| Crystal | Symmetry | System | Method | Strain energy per atom [meV atom⁻¹] | Uniaxial tensile stress (negative in compression) [GPa] |
|---|---|---|---|---|---|
| SiN₂ | #205 | under uniaxial strain of +2% in the [111] direction | GGA-PBEsol | 7.382 | 16.06 |